Simulation summary

## Ba3Ga10GeO20 (C2/m)
r2SCAN meta-GGA results
shortest Ga–O bond length: 1.81 Å
shortest Ge–O bond length: 1.87 Å
shortest Ba–O bond length: 2.63 Å

## KSrF3 (Pnma)
r2SCAN meta-GGA results
modulus of the strontium nuclear quadrupole coupling e²Qq/h: 17.7 MHz
highest Sr NQR frequency: 2.94 MHz